[the study of adsorption in HSE06+D4 (starting from r2SCAN's structures)] Y2B4C (space group Pbam, no. 55), (021)-oriented surface: energy of adsorption of oxygen from D4-corrected HSE06 = -2.761 eV
[the study of adsorption in HSE06+D4 (starting from r2SCAN's structures)] YMoB4 (space group Pbam, no. 55), (211)-oriented surface: energy of adsorption of oxygen from D4-corrected HSE06 = -2.47 eV, energy of adsorption of sulfur from D4-corrected HSE06 = -3.07 eV, HSE06-D4 adsorption energy of O relative to that of S = 0.599 eV